Computed values

| Compound | Symmetry | Case | Method | Remark | Substitution energy [eV] |
|---|---|---|---|---|---|
| ordered W₀.₂₅Mo₀.₇₅N | P-3m1 | Nb_W, 1-in-4 replacement | RPBE | doubtful: it includes the strain energy of another functional's geometry | -1.95 |
| ordered W₀.₅Mo₀.₅Se₂ | P-3m1 | Br_Se (site 2 of 4), 1-in-24 replacement | PBE+D3(BJ) | - | 1.28 |
| RuAl₂ | I4/mmm | Ag_Ru, (001)-oriented, in-plane biaxial strain of -0.5%, 1 of 9 sites doped | PBE | doubtful: it includes the strain energy of another functional's geometry | 2.79 |
| c-Si | - | Ga_Si, 1-in-54 replacement | PBEsol | doubtful | 0.66 |
| Ag3AsO4 | P-43n | Sn substituting for As, 1 in 4 | PET-OMat-S (machine-learned potential) | - | 0.89 |
| ordered Hf₀.₅Ti₀.₅O₂ | I-4m2 | Nb_Hf, 1-in-5 replacement | PBEsol | doubtful | 2.75 |
| orthorhombic FeSe₂ | - | Ir_Fe, 1-in-8 replacement | PBEsol | - | 0.59 |
| WRuSi | P31m | Al substituting for Si (3-fold site), 1 in 9 | PBE | doubtful: it includes the strain energy of another functional's geometry | 1.06 |
| Sc₂ZrAs₂S₂ | Pmmm | N_S (next to 2 Sc and 2 Zr), 1-in-8 replacement | MACE-MPA-0 (machine-learned potential) | - | 1.60 |
| CaFeP2O7 | P-1 | Si substituting for P (site 1 of 2), 1 in 8 | PBEsol | - | -1.34 |
| α-Si3N4 | P31c | Ge substituting for N (site 2 of 4), 1 in 16 | SevenNet-0+D3(BJ) (machine-learned potential) | - | 7.84 |
| Zr2Rh2BiSb | R3m | Sn substituting for Bi, 1 in 4 | LDA | doubtful: it includes the strain energy of another functional's geometry | 0.07 |
| face-centered tetragonal In | - | Cd_In, 1-in-27 replacement | LDA | doubtful: it includes the strain energy of another functional's geometry | 0.14 |
| MoSeTe | P-6m2 | W substituting for Mo (next to 6 Se), 1 in 8 | rev-vdW-DF2 | - | 0.39 |
| Ga₄Al₂As₅Sb | Pm | Te_Sb, 1-in-4 replacement | PET-MAD-S 1.6 (machine-learned potential) | - | -0.58 |
| paraelectric SbSI | - | Ge_Sb, 1-in-8 replacement | rev-vdW-DF2 | - | 0.83 |